1. interfacial W at coincident Ru(0001)/TaN(0001) (WC type, N-terminated), one solute atom per 1.01 nm², matched at 16:13 surface cells, rotated by 13.9°, TaN strained by 2.2% and 2.2%: RPBE (remark: the same calculation in r2SCAN missed its lab check; an idealized interface, with no sites tried inside the TaN; the fracture surfaces are metastable) solute-induced change in the work of separation per solute atom in the Rice-Wang model, solute on the Ru side after fracture (negative = embrittling) 0.22 eV
2. hexagonal Ru (20-23) surface in P6_3/mmc, no. 194, unreconstructed, terrace ending in a close pair of planes, vicinal to (10-11), second lowest-energy edge termination in PBEsol, whose least coordinated atom is Ru with 7 neighbours: LDA on rescaled PBEsol geometries (remark: not checked against measurements) work function 5.06 eV; vs lab value: Ru (hcp, P63/mmc): work function = 4.7 eV
3. gallium zinc oxide (amorphous, 2 Ga per 1 Zn), O atom (bonded to 2 Ga and 1 Zn at 1.83 to 2.00 Å), defect-free, quenched sample 1: r²SCAN with semicore states (remark: such values missed their lab check; a learned potential made the glass) C_Q(¹⁷O) 5.67 MHz
4. reaction SiCl2OC(CH3)(CHC(CH3)(O))* → acac* + SiCl2* on Ni/Si-terminated NiSi(010) (axes b < a < c), acac: acetylacetonate: RPBE//rev-vdW-DF2 (remark: not checked against measurements) energy of reaction with all species adsorbed separately -0.43 eV
5. 2H-MoSe2, Mo-site Cr (Cr_{Mo}): DD-RSH-CAM (remark: less sure for a partly filled d or f shell; this method missed its lab check) (0/−) defect level above the top of the valence band 0.79 eV, (0/−) defect level below the bottom of the conduction band 0.59 eV
6. W (110), bare, MoOCl4 adsorbed on a full inhibitor layer of acetic acid (bound by AcOH → C2H3O2* + ½ H2; 7.4 per nm²), less one molecule per cell,, 1.48 nm² cell: r²SCAN+rVV10 (remark: not checked against measurements; the adsorbed precursor is ionized, so this holds only at about one per cell) non-dissociative adsorption energy (negative if bound) -2.50 eV
7. [TiO(NH3)(H2O)4]2+ in water, octahedral, singlet: B3LYP-D4/C-PCM with no outer waters highest harmonic frequency 3830 cm⁻¹
8. hexagonal NbRh3 in P6_3/mmc, no. 194, (10-10) top surface, current in that plane and perpendicular to [0001], single crystal with fully diffuse surfaces: r²SCAN + a Boltzmann size-effect model (remark: not checked against measurements; its bulk resistivity comes from a calculation that missed its lab check) 295 K resistivity of a 5 nm-thick film 21.6 μΩ-cm, 295 K resistivity of a 10 nm-thick film 16.5 μΩ-cm, 295 K resistivity of a 20 nm-thick film 13.8 μΩ-cm
9. CH2CHCCH* → CHCHCCH* + H* on Mo(110): RPBE//rev-vdW-DF2 (remark: not checked against measurements) energy of reaction with all species adsorbed separately -0.28 eV
10. vacuum-separated HfO2 (001) slab containing 6 cation planes and constructed from the non-centrosymmetric orthorhombic structure (space group Pca2_1), polar axis c, with 1 × (F⁻ added on the positive face and O replaced by F on the negative face) per 26 Å² cell: LDA on r²SCAN+rVV10 geometries (remark: not checked against measurements; rough, as the bare film leaves this phase) total-energy change from the pristine slab per charge pair introduced at the surfaces, with HF as reactant and H2O as product (negative = exothermic) -1.844 eV
11. cyclo[CH2CH2CH2CH2CHCH]* → cyclo[CH2CH2CH2CHCHCH]* + H* on Co(0001): harmonic transition-state theory on RPBE//rev-vdW-DF2 (remark: the reactant is unbound in this method, so this means little) log₁₀ of the forward rate constant kf (s⁻¹) at 200 °C 10.1, log₁₀ of the forward rate constant kf (s⁻¹) at 300 °C 10.6, log₁₀ of the forward rate constant kf (s⁻¹) at 400 °C 11.0
12. perovskite modification of CaHfO3, (001) film at +2% biaxial strain, space group P21/m, pseudocubic axes a ≤ b: PBEsol on r²SCAN+rVV10 geometries (remark: this method missed its lab check) electronic contribution to the permittivity along a 4.46, electronic dielectric constant ε∞ along b 4.41, high-frequency dielectric constant along c 4.43